Calculations on gaseous ZrC20H40O5, the monomer of Zr2(thd)2(OiPr)6 (from the crystal with space group P-1, 1 formula unit per primitive cell, an ordered model of a disordered crystal) with rev-vdW-DF2 yield a lowest harmonic vibrational frequency of 6 cm^-1.

Calculations on gaseous Cu(thd)2 (from the crystal structure (P21/c, Z = 2, primitive cell)) with rev-vdW-DF2 yield a lowest harmonic vibrational frequency of 7 cm^-1.